{"compound": "ScGa2", "space_group": "Cmcm, orthorhombic", "method": "r²SCAN", "calculated band gap [eV]": 0.00}
{"compound": "BaHfV2O8", "space_group": "P-3m1, trigonal", "method": "BEEF-vdW", "remark": "without LO-TO splitting", "highest optical phonon frequency at Γ [cm⁻¹]": 944}